Calculated properties

With r2SCAN+rVV10, we obtain for rhombohedral Tl7Pb15Bi5O (space group R3m) a net magnetic moment of 0.0 μB per atom.

Calculations on orthorhombic LiCu2Cd2In3Se8 (space group Pmm2) with r2SCAN+rVV10 yield a formation energy of -0.7 eV per atom.

With r²SCAN, we obtain for the (10-18) surface of Sc3Hf2B4N3 (space group P63mc) a surface energy of 2.7 J/m².

Calculations on orthorhombic CeNbC2 (space group Pnma) with r²SCAN yield a formation energy of -0.5 eV per atom.

Calculations on hydrogen at an interstitial site in orthorhombic Ba2CdSbP (space group Cmc21) with r2SCAN+rVV10 (remark: may include the filling of a band) yield a binding energy of one added H atom of -0.52 eV.

With r²SCAN, we obtain for tetragonal HfTaAl2 (space group I4/mmm) a shear modulus of 75.9 GPa and a Young's modulus of 193 GPa.

Calculations on indium incorporated on the germanium sublattice in monoclinic Ge7As6 (space group C2/m) with r2SCAN, against HSE06's band edges yield a In's acceptor level above the valence-band top of 0.39 eV and a defect's deepest level, from the nearer band edge of 0.39 eV.

With r2SCAN, over all directions, we obtain for Sr4Sm4Ga3AlO16 (space group P4mm) a mean electron effective mass of 0.44 electron masses.